Simulation summary

Al4Rh2Fe (space group I4/mmm, no. 139) by r2SCAN-L => N(E) within ~0.2 eV of EF 0.401 states/eV per atom